DFT results

We ran B3LYP-D4/C-PCM with 12 explicit outer waters on RuF(OH)(H2O)4⁺ (aq) (S = 1/2 state in an octahedral environment) and found that its mean bond length from Ru to F is 1.992 Å, its mean bond length from Ru to hydroxide is 1.974 Å, its mean bond length from Ru to water is 2.098 Å, its number of hydrogen bonds donated to the outer waters is 9 and its number of hydrogen bonds accepted from the outer waters is 4.
When aqueous [RuF2(H2O)4] (octahedral, singlet) is calculated with B3LYP-D4/C-PCM with 12 explicit outer waters, the mean bond length from Ru to F is 2.136 Å, the mean bond length from Ru to water is 2.158 Å, the number of hydrogen bonds donated to the outer waters is 8 and the number of hydrogen bonds accepted from the outer waters is 8.
When aqueous [RuO2F(OH)(H2O)] (trigonal bipyramidal, triplet) is calculated with B3LYP-D4/C-PCM with 12 explicit outer waters, the mean bond length from Ru to F is 1.970 Å, the mean bond length from Ru to oxo is 1.711 Å, the mean bond length from Ru to hydroxide is 1.864 Å, the mean bond length from Ru to water is 2.038 Å, the number of hydrogen bonds donated to the outer waters is 3 and the number of hydrogen bonds accepted from the outer waters is 3.